Simulation summary

Crystal	Symmetry	System	Theory	Remark	Formation energy [eV per atom]
CoCuP4	P-1	-	MACE-MPA-0 (machine-learned potential)	-	-0.21
NbOS	-	sheet	PBE+D3(BJ)	-	-1.58
KTlTeCl6	F-43m	periodic 1/1 multilayer	LDA	-	-1.21
CoCuAl2	P4/mmm	-	PW91	doubtful: it includes the strain energy of another functional's geometry	-0.41
CdI2	-	sheet	PBE+D3(BJ)	-	-0.81
BaSrTaSnO6	P4mm	periodic 1/1 multilayer	r2SCAN	-	-2.81
Ru2Ni	P-3m1	-	PET-OMat-S (machine-learned potential)	-	0.15
Sb2Te3	-	sheet	MACE-MPA-0+D3(BJ) (machine-learned potential)	-	-0.04